First-principles data

formula & symmetry & functional & effective mass of holes in the c direction [m0] & effective hole mass parallel to b [m0] & hole effective mass along the a axis [m0] \\
\hline
B₃CaHO₆ & Pna2₁ & r2SCAN meta-GGA & 5.6 & 11 & 17 \\